Computed values

Q: What does PBEsol give for Al5BNP3As2 (space group Pm)?
A: The volume is 18 Å³/atom.